First-principles data

* Pd5Ag2Zn [I4/mmm]: DFT-r2SCAN plasma energy 5.03 eV, root-mean-square Fermi velocity 4.75 ×10⁵ m/s, ρ0λ product 10.5 ×10⁻¹⁶ Ω m², minimum plasma frequency 4.94 eV, max. plasma freq. 5.08 eV, ρλ product along the best axis 9.90 ×10⁻¹⁶ Ω m²